* orthorhombic TaNi3 (Pmmn, orthorhombic), uniaxially strained by -1.2% along [001]: DFT-PBE theoretical band gap 0.00 eV
* orthorhombic CuSn4 (Ccce, orthorhombic), -1% isotropic strain within the (001) plane: CHGNet 0.3.0 (machine-learned potential) mean atomic volume 24.6 A^3/atom
* orthorhombic TiPdNi2Si8 (Cmmm, orthorhombic): BLYP N(E) within ~0.4 eV of EF 0.426 states/eV per atom
* cubic stannic sulfide (SnS2) (Fm-3m, cubic): DFT-PBEsol mean atomic volume 21.7 A^3/atom
* orthorhombic VNbO4 (Imm2, orthorhombic): revPBE (remark: doubtful) N(E) within ~0.2 eV of EF 0.157 states/eV per atom, spin polarization ratio near the Fermi energy 93.13 %
* orthorhombic GdCu4Ga8 (Fmmm, orthorhombic): PBE+U unit cell dimension a 5.270 angstrom, b 12.56 angstrom, unit cell dimension c 12.62 angstrom
* Sn2Si5 (R3m), on the lattice of Ge2Si5: r2SCAN+rVV10 N(E) within ~0.4 eV of EF 0.146 states/eV per atom
* orthorhombic ordered Ga0.25Al0.25In0.5N (Pmm2, orthorhombic): PBEsol+D3(BJ) theoretical lowest direct band-gap energy E_dir 0.732 eV
* trigonal HfGeSi2O8 (P3m1, trigonal): DFT-PBE theoretical band gap 3.91 eV
* rhombohedral Li2GeWS6 (R3, rhombohedral): PET-MAD-S 1.6 (machine-learned potential) mean atomic volume 19.1 A^3/atom
* Rb2IBr (P4/mmm), on the lattice of Cs2IBr: DFT-HSE06 theoretical lowest direct band-gap energy E_dir 4.158 eV
* zincblende cadmium monoxide: DFT-HSE06 theoretical lowest direct band-gap energy E_dir 0.997 eV [expt.: CdO (cubic, Fm-3m): smallest direct gap = 2.27 eV]
* Hf2Ge (I4/mcm), +3% biaxial strain in the (100) plane: DFT-PBE mean atomic volume 20.3 A^3/atom
* In2NCl, two-dimensional (2D) nanosheet: DFT-PBE unit cell dimension a 3.634 angstrom, b 11.05 angstrom, mean distance to the closest neighbouring atom 2.209 angstrom, distance between the outermost atomic planes 5.731 angstrom
* CdI2, sheet, -2% biaxial strain in its plane: DFT-r2SCAN electron effective mass 0.46 m_0
* tetragonal MgScS2I (I-4m2, tetragonal), keeping the MgScSe2I lattice: DFT-PBEsol mean distance to the closest neighbouring atom 2.643 angstrom, avg. NN distance at the S site (3 neighbors) 2.559 angstrom